Simulation summary

r²SCAN predicts that hexagonal SrY2Si6 [P6/mmm] has a reflectivity at 450 nm of 61 %, a reflectivity at 550 nm of 67 %, a reflectivity at 633 nm of 71 % and a reflectivity at 650 nm of 72 %.